First-principles data

## Ti$_{3}$Nb$_{2}$C$_{4}$ (titanium niobium carbide) in C2/m, monoclinic, (101) face
r2SCAN meta-GGA results
E$_{vac}$ − E$_{F}$: 4.19 eV

## Ta4CoC2 in P63/mmc, (10-10) surface
r2SCAN meta-GGA results
E$_{vac}$ − E$_{F}$: 4.11 eV

## Ni$_{5}$B$_{3}$ (nickel boride) in I4/mcm, tetragonal, (101) face, NSP calculation
r2SCAN meta-GGA results
E$_{vac}$ − E$_{F}$: 5.06 eV

## La$_{2}$GdSi$_{2}$ (lanthanum gadolinium silicide) in P4/mbm, tetragonal, (201) face
r2SCAN meta-GGA results
E$_{vac}$ − E$_{F}$: 3.21 eV

## Hf3Zr2Si4 in P41212, (201) surface
r2SCAN meta-GGA results
E$_{vac}$ − E$_{F}$: 4.11 eV

## Ti10In3Sb3 in P-62m, (10-12) surface
r2SCAN meta-GGA results
E$_{vac}$ − E$_{F}$: 4.23 eV

## Zr$_{4}$NiCu intermetallic in I422, tetragonal, (001) face, NSP calculation
r2SCAN meta-GGA results
E$_{vac}$ − E$_{F}$: 4.07 eV

## B2 ZrCo in Pm-3m, cubic, (221) face
r2SCAN meta-GGA results
E$_{vac}$ − E$_{F}$: 3.41 eV

## Mn$_{3}$Pd$_{7}$ intermetallic in C2/m, monoclinic, (100) face
r2SCAN+rVV10 results
E$_{vac}$ − E$_{F}$: 4.39 eV

## Th5Rh2 in C2/c, (201) surface
r2SCAN meta-GGA results
E$_{vac}$ − E$_{F}$: 3.24 eV

## Sc$_{3}$CdN (scandium cadmium nitride) in Pm-3m, cubic, (110) face
r2SCAN meta-GGA results
E$_{vac}$ − E$_{F}$: 2.69 eV

## Ti$_{4}$Os$_{5}$Al intermetallic in P4/mmm, tetragonal, (111) face
r2SCAN meta-GGA results
E$_{vac}$ − E$_{F}$: 4.55 eV

## La$_{3}$ZnO (lanthanum zinc oxide) in Cmcm, orthorhombic, (150) face
r2SCAN meta-GGA results
E$_{vac}$ − E$_{F}$: 2.73 eV

## Sc$_{2}$IrIn intermetallic in Fm-3m, cubic, (100) face
r2SCAN meta-GGA results
E$_{vac}$ − E$_{F}$: 3.54 eV

## BaIrIn$_{2}$ intermetallic in Cmcm, orthorhombic, (010) face
r2SCAN+rVV10 results
E$_{vac}$ − E$_{F}$: 2.12 eV

## Ti$_{3}$Nb$_{2}$Mo intermetallic in P2$_{1}$/m, monoclinic, (102) face
r2SCAN meta-GGA results
E$_{vac}$ − E$_{F}$: 3.41 eV

## NiZn$_{4}$ intermetallic in P2$_{1}$3, cubic, (100) face, NSP calculation
r2SCAN meta-GGA results
E$_{vac}$ − E$_{F}$: 4.37 eV

## Fe$_{13}$Ge$_{2}$ (iron germanide) in C2/m, monoclinic, (11-1) face
r2SCAN meta-GGA results
E$_{vac}$ − E$_{F}$: 4.12 eV

## CuHg$_{2}$Te$_{3}$ (copper mercury telluride) in Imm2, orthorhombic, (100) face
r2SCAN+rVV10 results
E$_{vac}$ − E$_{F}$: 5.31 eV

## TiFeSb (titanium iron antimonide) in F-43m, cubic, (110) face
r2SCAN+rVV10 results
E$_{vac}$ − E$_{F}$: 4.19 eV

## SrZn$_{5}$ intermetallic in P6/mmm, hexagonal, (20-21) face
r2SCAN meta-GGA results
E$_{vac}$ − E$_{F}$: 3.37 eV

## Zr$_{2}$Zn intermetallic in I4/mmm, tetragonal, (213) face
r2SCAN meta-GGA results
E$_{vac}$ − E$_{F}$: 3.77 eV

## YPt$_{7}$Si$_{2}$ (yttrium platinum silicide) in I4/mmm, tetragonal, (118) face
r2SCAN+rVV10 results
E$_{vac}$ − E$_{F}$: 5.05 eV

## MgNi$_{3}$P$_{2}$ (magnesium nickel phosphide) in C2/m, monoclinic, (11-3) face, NSP calculation
r2SCAN meta-GGA results
E$_{vac}$ − E$_{F}$: 4.62 eV

## SrZnBi2 in I4/mmm, (114) surface
r2SCAN+rVV10 results
E$_{vac}$ − E$_{F}$: 3.63 eV

## Sr$_{4}$Zn$_{3}$Si$_{5}$ (strontium zinc silicide) in P-6m2, hexagonal, (11-28) face
r2SCAN meta-GGA results
E$_{vac}$ − E$_{F}$: 3.37 eV

## L12 YIn$_{3}$, (110) face
r2SCAN meta-GGA results
E$_{vac}$ − E$_{F}$: 3.94 eV

## Zr$_{4}$CN$_{3}$ in R-3m, rhombohedral, (01-15) face
r2SCAN meta-GGA results
E$_{vac}$ − E$_{F}$: 2.98 eV

## MnGa$_{2}$ intermetallic in P4/mmm, tetragonal, (110) face
r2SCAN meta-GGA results
E$_{vac}$ − E$_{F}$: 3.87 eV

## Si$_{3}$C in P-4m2, tetragonal, (111) face
r2SCAN meta-GGA results
E$_{vac}$ − E$_{F}$: 4.73 eV

## Sc$_{8}$C$_{2}$N$_{3}$ in C2/m, monoclinic, (111) face
r2SCAN meta-GGA results
E$_{vac}$ − E$_{F}$: 3.12 eV

## Pd$_{4}$SnSb$_{3}$ (palladium tin antimonide) in Imm2, orthorhombic, (100) face
r2SCAN meta-GGA results
E$_{vac}$ − E$_{F}$: 4.70 eV